Simulation summary

formula	case	theory	remark	result
In_Ta substitutional defect in amorphous Ir45Ta55	averaged over the different sites	RPBE on r2SCAN geometries	not checked against measurements; a learned potential made the glass; only 2 sites gave a value	substitutional formation energy referenced to bulk In and bulk Ta 1.40 eV
reaction Ru(dmbd)(CO)3(g) + 12 H2O(g) → Ru(s) + 6 CO2(g) + 3 CO(g) + 17 H2(g)	dmbd: 2,3-dimethylbutadiene	optB88-vdW//rev-vdW-DF2	this method missed its lab check, putting depositions too far uphill	ZPE-uncorrected reaction energy (electronic energies only) 8.26 eV; free energy of reaction, ΔGr, at 200 °C and a partial pressure of 1 bar for each gas -2.00 eV; free energy of reaction, ΔGr, at 300 °C and a partial pressure of 1 bar for each gas -3.47 eV; free energy of reaction, ΔGr, at 400 °C and a partial pressure of 1 bar for each gas -4.98 eV
reaction Rh(hfac)* → Rh* + hfac* on Rh(100)	hfac: hexafluoroacetylacetonate	harmonic transition-state theory on r2SCAN+rVV10//rev-vdW-DF2	the same calculation in rev-vdW-DF2 missed its lab check on barriers; a bond is so stretched that an adsorbate may be little more than its pieces	log10(k1/s⁻¹), forward step, T = 200 °C 9.0; log10(k1/s⁻¹), forward step, T = 300 °C 9.6; log10(k1/s⁻¹), forward step, T = 400 °C 10.0
the reaction TiCpCl3(g) + 5 Al(C2H5)3(g) → Al3Ti(s) + AlCp(g) + AlCl3(g) + 15 C2H4(g) + 15/2 H2(g)	-	r2SCAN+rVV10//rev-vdW-DF2	this method missed its lab check, putting depositions too far uphill	ZPE-uncorrected reaction energy (electronic energies only) 16.12 eV; free energy of reaction, ΔGr, at 200 °C and a partial pressure of 1 bar for each gas 2.66 eV; free energy of reaction, ΔGr, at 300 °C and a partial pressure of 1 bar for each gas 0.31 eV; free energy of reaction, ΔGr, at 400 °C and a partial pressure of 1 bar for each gas -2.01 eV
Sn_6 cluster adsorbed on Ir(111)	prior to any reaction with the substrate	PBEsol	the same calculation in r2SCAN+rVV10 missed its lab check; a larger cell may hold a lower, longer shape	heaped or upright minus flat-lying energy difference 1.96 eV
bare, unpassivated (-111) surface of the monoclinic polymorph of HfO2	surface O atom (bonded to 2 Hf, and to Sn of the adsorbate; 0.1 Å above the adsorbate-free surface's top heavy atom) beside the adsorbed product of the step Sn(NMe2)4 → Sn(NMe2)3* + NMe2*, surface coverage 0.76 nm⁻²	PBEsol ΔSCF on r2SCAN+rVV10 geometries	its lab check passed, but had no case like this; the product may have lower forms	O 1s core ionization energy (relative to the vacuum level of the surface with no adsorbate, calibrated using one experimental peak) 535.71 eV; O 1s CLS relative to the substrate component 0.06 eV
borosilicate glass B-O scission by HF (aqueous, cluster model B(OH)F-OSi(OH)3)	3 additional explicit water molecules, 1 M etchant, associative mechanism	ωB97M-V/SMD//B3LYP-D4	this method missed its lab check	ΔG(separated reactants → reactant complex) at 25 °C 14.6 kJ/mol; ΔG(separated reactants → product complex) at 25 °C -10.2 kJ/mol
hydroxylated wurtzite ZnO(0001), with 5.6 bridging OH per nm²	N atom (in C6H18HfN3; bonded to 2 C and Hf, and to Zn of the surface; one of 2 alike) of the adsorbed product of the step O-H* + Hf(NMe2)4 → O-Hf(NMe2)3* + HNMe2, coverage 0.92 per nm²	r2SCAN+rVV10	the slab has an unscreened polarization field; the product may have lower forms	smallest bond length d(N–C) 1.46 Å; max. N-C bond distance 1.48 Å; vertical distance above the highest heavy atom of the adsorbate-free surface 0.8 Å
H/Si(100)-(2×1) (two H per dimer, one on each atom)	one impact of a neutral 25 eV H atom, perpendicular incidence, path 1.92 Å from one Si lying 1.2 Å below the top and 0.14 Å from a second Si lying 2.5 Å below the top, slab temperature 0 K, depths referenced to the highest host atom, positive downward	r2SCAN molecular dynamics	the pseudopotentials make the closest collision's repulsion too low; one trajectory, not a mean	E_kin,slab(t = 59.2 fs) 1.30 eV; E_kin,slab(t = 99.5 fs) 2.97 eV
δ-ZnCl2(100) surface	ligand transfer Cl* + Sn(acac)2 → acac* + SnCl(acac), which hands acac to a top Zn atom (originally bonded to 4 Cl), in-plane supercell area: 1.82 nm2	rev-vdW-DF2//r2SCAN+rVV10	not checked against measurements; includes a rearrangement after desorption; the product has a lower form	energy of the desorbed gaseous product relative to its adsorbed state -0.09 eV
amorphous Si3N4 surface carrying 4.3 × 10¹⁴ NH2/cm² and 4.3 × 10¹⁴ NH/cm²	band of the scissor of NH2 bonded to Si (2 modes per cell) at the reacting site after the step N-H* + Hf(NMe2)4 → N-Hf(NMe2)3* + HNMe2, slab model with a cell area of 1.2 nm²	rev-vdW-DF2	not checked against measurements; one small patch, and a learned potential made the glass; the product may have lower forms	out-of-plane IR intensity per cell 15 km/mol
a regular O atom (as a self-trapping site) near the interface of amorphous HfO2 on amorphous InGaZn4O7	3.6 Å into the amorphous HfO2 from interface 2, at a site bonded to 3 Hf	HSE06	one site in one model; the glass itself may hold the carrier; not converged with the cell's size; this method missed its lab check	defect level (+2/+1) above EV of a-InGaZn4O7 0.95 eV; energy from the +2/+1 transition level up to the amorphous InGaZn4O7 CBM 1.52 eV; defect level (+2/+1) above EV of a-HfO2 0.87 eV; energy from the +2/+1 transition level up to the amorphous HfO2 CBM 4.69 eV